{"formula": "GaAlAs2 (P-4m2) with Zn on 12.5% of the Ga sites (1.4×10²¹ cm⁻³)", "case": "ordered alloy, periodic array of neutral dopants, at the undoped r2SCAN lattice, no spin-orbit coupling", "xc": "HSE06 on r2SCAN geometries", "remark": "not checked against measurements", "ΔE_VBM (doped minus undoped, host cores aligned) [eV]": 0.138, "spectral weight retained by the valence band edge [%]": 97, "Zn contribution to the valence band maximum [%]": 3.0, "doping-induced conduction band edge shift (aligned at the host cores) [eV]": 0.166, "band-unfolding weight of the CBM state [%]": 96, "Zn contribution to the conduction band minimum [%]": 3.2}
{"formula": "β-Ga2O3 (C2/m) with Mn on 4.17% of the Ga sites (1.6×10²¹ cm⁻³)", "case": "periodic array of neutral dopants, site beside 6 O, at the undoped r2SCAN lattice, site symmetry m, no spin-orbit coupling", "xc": "TASK on r2SCAN geometries", "remark": "not checked against measurements; another form is close in energy, and other methods may prefer it", "ΔE_VBM (doped minus undoped, host cores aligned) [eV]": 0.003, "spectral weight retained by the valence band edge [%]": 97, "Mn contribution to the valence band maximum [%]": 4.4, "E_v(minority spin) − E_v(majority spin) [eV]": 0.013, "doping-induced conduction band edge shift (aligned at the host cores) [eV]": 0.107, "band-unfolding weight of the CBM state [%]": 98}
{"formula": "BAs:Zn (F-43m, N_Zn = 5.7×10²⁰ cm⁻³, 1.56% of B sites)", "case": "neutral dopants in a periodic supercell, undoped r2SCAN lattice parameters, without SOC", "xc": "TASK on r2SCAN geometries", "remark": "not checked against measurements", "ΔE_VBM (doped minus undoped, host cores aligned) [eV]": 0.165, "spectral weight retained by the valence band edge [%]": 86, "Zn contribution to the valence band maximum [%]": 4.1, "doping-induced conduction band edge shift (aligned at the host cores) [eV]": 0.039, "band-unfolding weight of the CBM state [%]": 98, "Zn contribution to the conduction band minimum [%]": 0.6}
{"formula": "AlP (F-43m) with S on 3.12% of the P sites (7.6×10²⁰ cm⁻³)", "case": "periodic array of neutral dopants, at the undoped r2SCAN lattice, no spin-orbit coupling", "xc": "HSE06 on r2SCAN geometries", "remark": "not checked against measurements", "ΔE_VBM (doped minus undoped, host cores aligned) [eV]": -0.058, "spectral weight retained by the valence band edge [%]": 98, "S contribution to the valence band maximum [%]": 0.9, "doping-induced conduction band edge shift (aligned at the host cores) [eV]": -0.064, "band-unfolding weight of the CBM state [%]": 99, "S contribution to the conduction band minimum [%]": 2.3}
{"formula": "GaP:B (F-43m, N_B = 7.7×10²⁰ cm⁻³, 3.12% of Ga sites)", "case": "neutral dopants in a periodic supercell, undoped r2SCAN lattice parameters, without SOC", "xc": "LAK on r2SCAN geometries", "remark": "not checked against measurements", "ΔE_VBM (doped minus undoped, host cores aligned) [eV]": 0.002, "spectral weight retained by the valence band edge [%]": 98, "B contribution to the valence band maximum [%]": 0.4, "doping-induced conduction band edge shift (aligned at the host cores) [eV]": -0.044, "band-unfolding weight of the CBM state [%]": 91, "B contribution to the conduction band minimum [%]": 2.8}